Hf3Ti3GeSi2 in P-62m was studied in PET-OMat-S (machine-learned potential), where its bulk modulus equals 136 GPa.
Within vdW-DF-cx, Ba$_2$GeSe$_2$S$_2$ in No. 11 (constrained to the Ba$_2$SiSe$_2$S$_2$ lattice) (remark: doubtful) is found to have a directional harmonic mean hole mass ⟨1/m$_h$*⟩⁻¹ of 0.418 m_e.
Within HSE06, Li9Mg2CdO3 in P-3m1 (on the lattice of Li9Mg2CoO3) is found to have a mean density of states in a window of roughly ±0.4 eV centred on E$_F$ of 0.333 states/eV per atom.
Within SevenNet-0 (machine-learned potential), intermetallic Ca$_2$Au$_2$Ga$_3$Al in No. 8 is found to have a lowest optical phonon frequency at Γ (imaginary shown as negative) of 46.75 1/cm.
Within SevenNet-0 (machine-learned potential), In$_2$Ga$_3$P$_4$As in No. 8 is found to have a mean atomic volume of 23.4 Å3/atom.
Within AM05, the hafnium cobalt germanide Hf$_2$Co$_3$Ge in No. 194 (remark: doubtful: it includes the strain energy of another functional's geometry) is found to have a formation energy per atom of -0.59 eV per atom.
Within r2SCAN+D3(BJ), Al3Se2S in P3m1 is found to have a calculated direct gap E$_g$,dir of 2.738 eV.
Within SCAN+rVV10, the yttrium iron oxide YFeO$_3$ in No. 167 is found to have a total magnetic moment per atom of 0.98 μB per atom.
Within OFR2, W$_4$BC in No. 13 (+0.75% isotropic strain within the (100) plane) is found to have a mean density of states in a window of roughly ±0.4 eV centred on E$_F$ of 0.443 states/eV per atom.
Within PET-OMat-S (machine-learned potential), Cd2Hg3ZnTe6 in Cm (at 4 GPa) is found to have a mean atomic volume of 32.3 Å3/atom.
Within vdW-DF-cx, Cs$_2$KSnOF$_5$ in No. 107 (-2.4% axial strain in the [110] direction) is found to have a calculated bandgap of 3.06 eV.
the scandium molybdenum oxide Sc$_6$MoO$_{12}$ in No. 148 was studied in LDA (remark: doubtful), where its electron effective mass m* equals 3.89 m_e.